Simulation summary

compound  space group  case  functional  result
AgVF6  C2/m  +1% uniaxial strain along [010]  DFT-PBEsol  wavenumber of the lowest-lying optical phonon at the Brillouin zone centre (negative if imaginary) -33.86 cm^-1
AlInO2  I4mm  +2% uniaxial strain along [110]  r2SCAN+D4  wavenumber of the lowest-lying optical phonon at the Brillouin zone centre (negative if imaginary) 204.1 cm^-1; ε∞ (isotropic average) 4.424; long-wavelength index of refraction (isotropic average) 2.103
TiTe3  Cmcm  -  DFT (LDA)  wavenumber of the lowest-lying optical phonon at the Brillouin zone centre (negative if imaginary) 34.15 cm^-1
Be2SnGeSb2As2  C2  -  DFT-PBEsol  wavenumber of the lowest-lying optical phonon at the Brillouin zone centre (negative if imaginary) 66.63 cm^-1